DFT results

## 3C-SiC [F-43m], Ni on Si's site, charge +2, no free-carrier scattering, 1e20 defects/cm³
PBEsol (partly with r²SCAN force constants) + T-matrix and Boltzmann transport results
remark: the same calculation in r2SCAN missed its lab check on dopants that give free carriers; the defect's scattering is probably a little low; may not be converged in the phonon mesh; from a small supercell, whose images affect the defect strongly
lattice thermal conductivity (LTC) at T = 200 K: 343 W/(m K)
lattice thermal conductivity (LTC) at T = 400 K: 174 W/(m K)
lattice thermal conductivity (LTC) at T = 600 K: 122 W/(m K)

## C [#227], point defect Ni_{i}, uncharged defects, concentration 1×10^20 cm^-3
HSE06 (partly with r²SCAN force constants) + T-matrix and Boltzmann transport results
remark: the same calculation in r2SCAN missed its lab check; from a small supercell, whose images affect the defect strongly; rough, as an atom is too loosely held to be harmonic
lattice thermal conductivity (LTC) at T = 200 K: 527 W/(m K)
lattice thermal conductivity (LTC) at T = 400 K: 405 W/(m K)
lattice thermal conductivity (LTC) at T = 600 K: 376 W/(m K)

## zinc-blende GeSi, point defect P_{Si}, ordered model, q = +1, n_def = 1×10²⁰ cm⁻³, without phonon-carrier scattering
r²SCAN + T-matrix and Boltzmann transport results
remark: this method missed its lab check on dopants that give free carriers; the real, disordered material conducts heat much less well
lattice thermal conductivity (LTC) at T = 200 K: 173 W/(m K)
lattice thermal conductivity (LTC) at T = 400 K: 87.8 W/(m K)
lattice thermal conductivity (LTC) at T = 600 K: 57.7 W/(m K)

## MgO, point defect Zn_{Mg}, uncharged defects, concentration 1×10^20 cm^-3
r²SCAN + T-matrix and Boltzmann transport results
remark: this method missed its lab check
lattice thermal conductivity (LTC) at T = 200 K: 68.6 W/(m K)
lattice thermal conductivity (LTC) at T = 400 K: 34.0 W/(m K)
lattice thermal conductivity (LTC) at T = 600 K: 21.9 W/(m K)